At the LAK on r2SCAN geometries level, an O atom (bonded to 1 In and 2 Ga; 2.70 Å from the defect) at an O vacancy holding one H (charge +1; as H on metal; the missing O was bonded to 2 In and 2 Ga; nearest metals Ga at 1.9 Å, In at 2.3 Å, Ga at 2.5 Å, In at 2.8 Å and Ga at 3.6 Å) in amorphous InGaZnO_x (In/Ga/Zn molar ratio 2/3/1) (remark: such values missed their lab check; a learned potential made the glass) shows a quadrupole coupling C_Q of ¹⁷O of 3.14 MHz.

According to r2SCAN, an O atom (bonded to 2 In and 2 Ga; 3.39 Å from the defect) at an O vacancy with one H 3.5 Å away (charge -1; as H on metal; the missing O was bonded to 2 In and 1 Zn; the metals nearest to the vacant site are In at 1.6 Å, Zn at 1.7 Å, Zn at 1.8 Å, In at 3.6 Å and Zn at 4.0 Å) in amorphous InGaZnO_x (In/Ga/Zn molar ratio 2/1/2) (remark: such values missed their lab check; a learned potential made the glass; metals trap two of the electrons, and in HSE06 such forms are almost never as stable as charge +1) has a quadrupole coupling C_Q of ¹⁷O of 1.70 MHz and a field-gradient asymmetry η of 0.72.

According to r2SCAN with semicore states, an O atom (bonded to 1 In and 2 Ga at 1.84 to 2.20 Å) in amorphous InGaZnO_x (In/Ga/Zn molar ratio 1/4/1) (defect-free, melt-quenched sample 7) (remark: such values missed their lab check; a learned potential made the glass) has a quadrupole coupling C_Q of ¹⁷O of 5.34 MHz.

At the r2SCAN level, an O atom (bonded to 1 Ga and 2 Zn; 2.90 Å from the defect) at an O vacancy (charge 0; the missing O was bonded to 1 Ga and 2 Zn; nearest metals Zn at 1.3 Å, Ga at 1.6 Å, Zn at 1.7 Å, Zn at 3.4 Å and Ga at 3.5 Å) in amorphous Ga-Zn oxide (Ga:Zn = 1:2) (remark: such values missed their lab check; a learned potential made the glass) shows a quadrupole coupling C_Q of ¹⁷O of -3.33 MHz and a field-gradient asymmetry η of 0.86.

According to LAK on r2SCAN geometries, an O atom (bonded to 2 In and 1 Ga; to 3 In and 1 Ga without the defect; 2.10 Å from the defect) at an O vacancy (charge +2; the missing O was bonded to 3 In and 1 Ga; nearest metals Ga at 1.8 Å, In at 2.1 Å, In at 2.1 Å, In at 2.6 Å and Ga at 3.8 Å) in amorphous In-Ga oxide (In:Ga = 2:1) (remark: such values missed their lab check; a learned potential made the glass; includes a lasting rearrangement of the glass) has a quadrupole coupling C_Q of ¹⁷O of 5.18 MHz.

According to HSE06 on r2SCAN geometries, an O atom (neighbours Ga at 1.83 Å (which has 4 O), Zn at 1.95 Å (4 O), Zn at 1.96 Å (4 O); 3.17 Å from the defect) at an O vacancy holding one H (charge -1; as H on metal; the missing O was bonded to 2 Ga and 1 Zn; nearest metals Ga at 1.8 Å, Ga at 1.8 Å, Zn at 2.4 Å, Zn at 3.0 Å and Zn at 3.3 Å) in amorphous Ga-Zn oxide (Ga:Zn = 1:1) (remark: such values missed their lab check; a learned potential made the glass; metals trap two of the electrons; the sign means little, as η is near 1) has a quadrupole coupling C_Q of ¹⁷O of -2.49 MHz and a field-gradient asymmetry η of 0.93.

At the r2SCAN with semicore states level, an O atom (bonded to 1 In and 2 Ga at 1.87 to 2.09 Å) in In-Ga-O in the amorphous phase (In:Ga at. ratio 1:2) (defect-free, melt-quenched sample 5) (remark: such values missed their lab check; a learned potential made the glass) shows a quadrupole coupling C_Q of ¹⁷O of 4.02 MHz.

At the HSE06 on r2SCAN geometries level, an O atom (bonded to 3 Ga; 3.87 Å from the defect) at interstitial H (charge -1; as H on metal; nearest metals Ga at 1.5 Å, Ga at 2.7 Å, Ga at 2.8 Å, Ga at 2.9 Å and Ga at 3.1 Å) in In-Ga-O in the amorphous phase (In:Ga at. ratio 1:5) (remark: such values missed their lab check; a learned potential made the glass; usually not the lowest form at this charge) shows a quadrupole coupling C_Q of ¹⁷O of 5.56 MHz.